With SG4, we obtain for TaNiCu (space group P6̄m2) a basal-plane resistivity scaling figure of merit (ρ0λ) of 8.749 10⁻¹⁶ Ω m² and a ρλ figure of merit for c-axis transport of 6.436 10⁻¹⁶ Ω m².
Calculations on BaRh₂In (space group R3̄m) with r²SCAN yield a basal-plane resistivity scaling figure of merit (ρ0λ) of 12.01 10⁻¹⁶ Ω m² and a ρλ figure of merit for c-axis transport of 57.98 10⁻¹⁶ Ω m².
Calculations on HfZrO (space group P3m1) with r²SCAN yield a basal-plane resistivity scaling figure of merit (ρ0λ) of 24.54 10⁻¹⁶ Ω m² and a ρλ figure of merit for c-axis transport of 12.65 10⁻¹⁶ Ω m².
With r²SCAN, we obtain for Rh (space group P63/mmc) (+2% biaxial strain in the (0001) plane, other dimensions held) a basal-plane resistivity scaling figure of merit (ρ0λ) of 4.412 10⁻¹⁶ Ω m², a ρλ figure of merit for c-axis transport of 3.621 10⁻¹⁶ Ω m², a ΔE vs. the undeformed cell of 21.96 meV atom⁻¹ and an average in-plane normal stress (+ tensile, − compressive) of 11.79 GPa.
With GGA-PBEsol, we obtain for Pt₂GaSi (space group P4/mmm) a basal-plane resistivity scaling figure of merit (ρ0λ) of 9.438 10⁻¹⁶ Ω m² and a ρλ figure of merit for c-axis transport of 11.56 10⁻¹⁶ Ω m².
Calculations on ScLa2Y (space group I-4m2) with GGA-PBEsol yield a basal-plane resistivity scaling figure of merit (ρ0λ) of 9.939 10⁻¹⁶ Ω m², a ρλ figure of merit for c-axis transport of 13.46 10⁻¹⁶ Ω m² and a Poisson's ratio (Voigt–Reuss–Hill average) of 0.323.
With r²SCAN, we obtain for TiTa2 (space group I4/mmm) a basal-plane resistivity scaling figure of merit (ρ0λ) of 4.390 10⁻¹⁶ Ω m² and a ρλ figure of merit for c-axis transport of 6.457 10⁻¹⁶ Ω m².
With r²SCAN, we obtain for Mo₂IrRh (space group P4/mmm) a basal-plane resistivity scaling figure of merit (ρ0λ) of 7.177 10⁻¹⁶ Ω m² and a ρλ figure of merit for c-axis transport of 8.482 10⁻¹⁶ Ω m².
With GGA-PBEsol, we obtain for BaNbNiAs₂ (space group I4̄m2) a basal-plane resistivity scaling figure of merit (ρ0λ) of 18.78 10⁻¹⁶ Ω m², a ρλ figure of merit for c-axis transport of 26.28 10⁻¹⁶ Ω m², a Poisson's ratio (Voigt–Reuss–Hill average) of 0.310, a longitudinal sound velocity vl (polycrystalline) of 4.160 km/s, a polycrystalline shear wave velocity of 2.184 km/s and a θD^el of 262.1 K.
Calculations on SrRuCoAs₂ (space group I4̄m2) with GGA-PBEsol yield a basal-plane resistivity scaling figure of merit (ρ0λ) of 18.56 10⁻¹⁶ Ω m², a ρλ figure of merit for c-axis transport of 21.75 10⁻¹⁶ Ω m², a Poisson's ratio (Voigt–Reuss–Hill average) of 0.285, a longitudinal sound velocity vl (polycrystalline) of 4.554 km/s, a polycrystalline shear wave velocity of 2.496 km/s and a θD^el of 313.5 K.
With GGA-PBEsol, we obtain for Sc2TiZnN (space group P4/mmm) a basal-plane resistivity scaling figure of merit (ρ0λ) of 23.98 10⁻¹⁶ Ω m², a ρλ figure of merit for c-axis transport of 14.48 10⁻¹⁶ Ω m², a Poisson's ratio (Voigt–Reuss–Hill average) of 0.199, a longitudinal sound velocity vl (polycrystalline) of 7.483 km/s, a polycrystalline shear wave velocity of 4.587 km/s and a θD^el of 606.4 K.
With r²SCAN, we obtain for Zn₂ScSn (space group P4/mmm) a basal-plane resistivity scaling figure of merit (ρ0λ) of 14.44 10⁻¹⁶ Ω m² and a ρλ figure of merit for c-axis transport of 15.04 10⁻¹⁶ Ω m².